According to r²SCAN+rVV10, the reaction HfCp(NMe2)3 → C11H22HfN3* + H* (by C-H scission; HfCp(NMe2)3 = (cyclopentadienyl)tris(dimethylamido)hafnium) at a full inhibitor layer of octylphosphonic acid (bound by OctPO3H2 → PC8H18O3* + ½ H2; 5.4 per nm²) on bare Cu(111) (1.48 nm² cell) (remark: not checked against measurements; a surface atom is drawn up, over an unknown barrier; from a constrained structure, not a true saddle; its electronic state is in doubt) has a ΔETS (vs. separated reactants) of 4.29 eV, an activation energy from the adsorbed state of 4.86 eV and a change in transition-state energy due to the inhibitor (inhibited − uninhibited, most favorable site on each) of 4.94 eV. According to ωB97M-V//r²SCAN+rVV10, the reaction HfCl4 → HfCl3* + Cl* at a full inhibitor layer of 1,2,4-triazole (bound by triazole + OH* → C2H2N3* + H2O; 4.2 per nm²) on amorphous HfO2 with 6.7 OH/nm² (1.19 nm² surface unit cell) (remark: not checked against measurements; one patch of a glass that a learned potential made) has a ΔETS (vs. separated reactants) of 0.43 eV, an activation energy from the adsorbed state of 1.95 eV, a change in transition-state energy due to the inhibitor (inhibited − uninhibited, most favorable site on each) of 2.98 eV and a ΔE, separated reactants → adsorbed products of -0.66 eV. According to HSE06-D3(BJ)//r²SCAN+rVV10, the reaction Ru(PhEt)(Et-chd) → Ru(PhEt)* + Et-chd (Ru(PhEt)(Et-chd) = (1-ethyl-1,4-cyclohexadiene)(ethylbenzene)ruthenium) on amorphous SiO2 with 4.1 F per nm² (1.45 nm² cell) (remark: r2SCAN+rVV10 missed its lab check on barriers; a higher saddle may lie on the way; a lower path may exist; a structure isn't fully relaxed; an unconfirmed saddle; one patch of a glass that a learned potential made; the slab has a lower form) has a ΔETS (vs. separated reactants) of 1.04 eV. At the rev-vdW-DF2//r²SCAN+rVV10 level, the reaction MoO2Cl2 → MoO2Cl* + Cl* at a full inhibitor layer of aniline (bound by aniline → C6H6N* + ½ H2; 3.3 per nm²) on bare Ru(10-10) (0.92 nm² cell) (remark: not checked against measurements; an unconfirmed saddle; its electronic state is in doubt; r2SCAN+rVV10's magnetism here may be an artefact; the inhibitors move aside, over an unknown barrier) shows a ΔETS (vs. separated reactants) of -0.08 eV and an activation energy from the adsorbed state of 0.92 eV.